Simulation summary

Crystal; System; Theory; Bader charge of the Ca atom (defect charge +1) [e]; Bader charge of the Ca atom (defect charge 0) [e]; Bader charge of the Ca atom (defect charge -1) [e]
zinc-blende boron phosphide; Ca atom occupying a B lattice site (Ca_B); DFT (r2SCAN); 1.23; 1.23; 1.24